{"compound": "barium scandium gold oxide Ba2ScAuO4", "space_group": "P4/mmm", "method": "r2SCAN meta-GGA", "E_form [eV atom⁻¹]": -2.8}
{"compound": "In4P2AsSb", "space_group": "I-4", "method": "AM05", "E_form [eV atom⁻¹]": -0.2}
{"compound": "titanium tantalum carbide TiTa2C2", "space_group": "Immm", "method": "r2SCAN+D3(BJ)", "E_form [eV atom⁻¹]": -0.8}
{"compound": "V2Nb2GeSi", "space_group": "P4mm", "method": "r2SCAN meta-GGA", "E_form [eV atom⁻¹]": -0.6}
{"compound": "niobium selenide NbSe2", "space_group": "P63/mmc", "method": "r2SCAN+D3(BJ)", "E_form [eV atom⁻¹]": -1.0}
{"compound": "half-Heusler PtHfGe", "space_group": "F-43m", "method": "PET-OMat-S (machine-learned potential)", "E_form [eV atom⁻¹]": -1.0}
{"compound": "SnCdS2", "space_group": "P-3m1", "method": "HSE06 hybrid DFT", "remark": "doubtful: it includes the strain energy of another functional's geometry", "E_form [eV atom⁻¹]": -0.4}
{"compound": "LiBa2AgP2", "space_group": "P-6m2", "method": "GGA-PBEsol", "E_form [eV atom⁻¹]": -0.9}